With PBE, we obtain for WMo3S8 [P-6m2] (on the lattice of WMo3Se8) an electron effective mass of 0.59 m_0.
Calculations on a nanosheet of Al2ZnS4 with HSE06 (remark: doubtful: this k-mesh is coarse for a metal) yield an E_vac − EF of 6.84 eV.
Calculations on PbZnTi4C2 [P-6m2] (ε_[11-20] = -2%, uniaxial) with PBE yield an average transverse strain of 0.428 %.
Calculations on AlScN2 [P3m1] (lattice fixed to that of InAlN2) with HSE03 yield a calculated Eg of 4.08 eV.
Calculations on ZrTaSi2 [R-3m] ((0001) biaxial strain, ε = +2%) with MACE-MPA-0 (machine-learned potential) yield a wavenumber of the lowest-lying optical phonon at the Brillouin zone centre (negative if imaginary) of 133.3 cm^-1.
With PBE, we obtain for β-CuBr a cell length a of 4.038 Å, a unit cell dimension c of 6.647 Å, a mass density of 5.075 g cm⁻³ and an avg. NN distance rNN of 2.475 Å. Measurements on it find a = 4.06, c = 6.66 Å (wurtzite, 298 K). Measurements on CuBr (F-43m) find a density of 5.05 g/cm³.
Calculations on a sheet of Zr4S5Se3 (+3.2% biaxial strain in its plane) with RPBE yield a hole effective mass (harmonic mean over directions) of 0.214 m_0.
With RPBE, we obtain for In2PAs [R3m] an atomic volume of 29.3 Å³/atom.